Calculated properties

| Compound | Functional | Remark | per-path rate constant for interlayer exchange down the step at 25 °C [s⁻¹] | per-path rate constant for interlayer exchange down the step at 100 °C [s⁻¹] | per-path rate constant for interlayer exchange down the step at 250 °C [s⁻¹] | per-path rate constant for interlayer exchange down the step at 400 °C [s⁻¹] |
|---|---|---|---|---|---|---|
| single Cu adatom at an Zn-substituted close-packed step of Cu(100), with every second edge atom replaced by Zn | transition-state theory on r²SCAN+rVV10 | this method missed its lab check on barriers; the added element's arrangement is assumed; the prefactor is assumed, and may be tenfold off | 880000 | 1.9e+07 | 6.2e+08 | 4.3e+09 |